DFT results

| formula | system | functional | remark | result |
|---|---|---|---|---|
| dissociation of adsorbed SiBr2CH3 into SiBrCH3* and Br* on Si-terminated t-WSi2(112) (tetragonal) | - | rev-vdW-DF2 | this method missed its lab check; no saddle, as the path falls straight to the products | peak energy of the proposed reaction pathway with respect to the adsorbed reactant 0.36 eV |
| Ru(0001) (clean surface) | pentakis(dimethylamido)tantalum adsorbed on a full inhibitor layer of acetylacetone (enol) (bound by Hacac → C5H7O2* + ½ H2; 2.5 per nm²), cell footprint 1.57 nm² | transition-state theory on r2SCAN+rVV10 | not checked against measurements; with estimated vibrations | Arrhenius desorption activation energy of the intact molecule at 250 °C 0.95 eV; log10(A_des / s⁻¹) for molecular desorption at 250 °C 19.6; base-10 logarithm of the rate constant for desorption of the intact molecule in s⁻¹ at 150 °C 8.2; base-10 logarithm of the rate constant for desorption of the intact molecule in s⁻¹ at 250 °C 10.4; base-10 logarithm of the rate constant for desorption of the intact molecule in s⁻¹ at 350 °C 11.9 |
| P substituting for Al at the Σ7 (321)[-111] symmetric tilt grain boundary in CsCl-type NiAl | 3.26 solute atoms per nm² | r2SCAN + Landauer transport | this method missed its lab check on pure metals' clean boundaries; may not be converged | RA_doped − RA_clean 0.148 fΩ m²; specific resistance 0.888 fΩ m²; average reflection probability R 48.1 %; Landauer G/A 0.5424 ×10¹⁵ S/m² |
| amorphous In2O3 | In atom (bonded to 5 O at 2.10 to 2.18 Å), defect-free, quenched sample 1 | HSE06 on r2SCAN geometries | such values missed their lab check, which had only other elements; a learned potential made the glass | C_Q (e²qQ/h) of ¹¹⁵In 314 MHz |
| third transition state in the aqueous cleavage of the Al-O bond of AlF2(H2O)-OAl(OH)2(H2O) (a cluster model of Al2O3) by H2O2 (keeping its O-O bond) | 3 further explicit waters, etchant at 1 mol/L, a path on which the metal first binds the new group; at this point: Al-O breaks | B3LYP-D4/C-PCM | - | length of the Al–O bond to the leaving group 2.734 Å; imaginary frequency (absolute value) 82 1/cm |
| a 5-atom Mo cluster on bare β-Mo2N(001) | unreacted with the surface | DFT-PBEsol | the same calculation in r2SCAN+rVV10 missed its lab check | energy of the heaped or upright form less the flat-lying form 0.06 eV |
| unsupported 10-cation-layer (111) slab cleaved from ferroelectric o-ZrO2 (Pca21) | polar along c, F⁻ addition (positive face) paired with O-to-F exchange (negative face), 1 of each per cell, in-plane area 46 Å² | r2SCAN+rVV10 | not checked against measurements | expansion (+) or contraction (−) of the 1–2 cation layer spacing relative to bulk (numbering starts at the face the polarization points toward) 0.2 %; expansion (+) or contraction (−) of the 2–3 cation layer spacing relative to bulk (numbering starts at the face the polarization points toward) -0.2 %; expansion (+) or contraction (−) of the 3–4 cation layer spacing relative to bulk (numbering starts at the face the polarization points toward) -0.1 %; expansion (+) or contraction (−) of the 4–5 cation layer spacing relative to bulk (numbering starts at the face the polarization points toward) 0.0 %; expansion (+) or contraction (−) of the 5–6 cation layer spacing relative to bulk (numbering starts at the face the polarization points toward) 0.0 %; expansion (+) or contraction (−) of the 6–7 cation layer spacing relative to bulk (numbering starts at the face the polarization points toward) 0.0 % |
| (0001)-oriented β-Si3N4 with surface concentrations of 6.0 × 10¹⁴ NH2/cm² and 6.0 × 10¹⁴ NH/cm² | F atom (in F5Mo; bonded to Mo; F-Mo 1.91 Å) of the adsorbed product of the step N-H* + MoF6 → N-MoF5* + HF, adsorbed at a surface density of 0.67 × 10¹⁴ per cm² | r2SCAN+rVV10 | the product may have lower forms | vertical position with respect to the top non-H surface atom prior to adsorption 3.6 Å |
| the gas-phase reaction Hf(N(CH3)2)3Cp + cyclo[NHSiH2NHSiH2] → Hf(cyclo[NSiH2NHSiH2])(N(CH3)2)3 + CpH | second reactant: a molecular model of a silazane ring of two Si; surface modeled: silicon nitride | r2SCAN-D4//ωB97X-D3(BJ) | not checked against measurements; a structure keeps a stray imaginary mode | activation enthalpy at 298 K relative to the separated reactants on the singlet surface 80.1 kJ/mol |
| the reaction cyclo[CH(Si)CHCHCHCH]* → (Cp)* + Si* on Si-terminated IrSi(011) (axes b < a < c) | - | optB88-vdW//rev-vdW-DF2 | the same calculation in rev-vdW-DF2 missed its lab check | forward activation barrier from the adsorbed reactant 0.61 eV |
| wurtzite GaN with Mg on 4.17% of the cation sites and Nb on 2.08% of the cation sites | stress-free, one quasi-random Ga45Mg2NbN48 cell | DFT (r2SCAN) | the same calculation in HSE06 missed its lab check | theoretical band-gap energy (counting any defect levels) 2.32 eV |
| a-SiO2 with a surface OH coverage of 4.1 per nm² | dichlorobis(cyclopentadienyl)hafnium adsorbed on a full inhibitor layer of bis(dimethylamino)dimethylsilane (bound by SiMe2(NMe2)2 + H* → SiC4H12N* + C2H7N; 2.1 per nm²), cell footprint 1.45 nm² | transition-state theory on r2SCAN+rVV10 | not checked against measurements; one patch of a glass that a learned potential made; the slab has a lower form; with estimated vibrations | Arrhenius desorption activation energy of the intact molecule at 250 °C 0.75 eV; log10(A_des / s⁻¹) for molecular desorption at 250 °C 17.6; base-10 logarithm of the rate constant for desorption of the intact molecule in s⁻¹ at 150 °C 8.7; base-10 logarithm of the rate constant for desorption of the intact molecule in s⁻¹ at 250 °C 10.4; base-10 logarithm of the rate constant for desorption of the intact molecule in s⁻¹ at 350 °C 11.6 |
| hydroxylated wurtzite ZnO(0001), with 5.6 bridging OH per nm² | surface O atom (bonded to 3 Zn, and to In of the adsorbate; 0.1 Å below the adsorbate-free surface's top heavy atom) beside the adsorbed product of the step O-H* + InMe3 → O-InMe2* + CH4, coverage 0.92 per nm² | r2SCAN ΔSCF on r2SCAN+rVV10 geometries | its lab check passed, but had no case like this; the slab has an unscreened polarization field; the product may have lower forms | final-state term of ΔE_B(O 1s) relative to the substrate peak -0.14 eV |
| gas-phase dissociation ZnMe(NMe2)⁻ → ZnMe + NMe2⁻ | - | ωB97M-V//ωB97X-D3(BJ) | not checked against measurements; the ion is at best metastable | 0 K dissociation energy 2.16 eV |
| gas-phase silylation reaction SiH2Cl2 + SiHCl3 → SiH2ClSiCl3 + HCl | - | CCSD(T)//ωB97X-D3(BJ) | not checked against measurements | enthalpy of reaction at 298 K 97.5 kJ/mol |
| antipolar orthorhombic (Pbca) HfO2 doped with 6.25 cat.% Al, charge-compensated by oxygen vacancies on 1.56% of the O sites | zero pressure, one Hf30Al2O63 SQS | r2SCAN+rVV10 | not checked against measurements | energy relative to the polar orthorhombic Pca2_1 phase -3.5 meV per formula unit |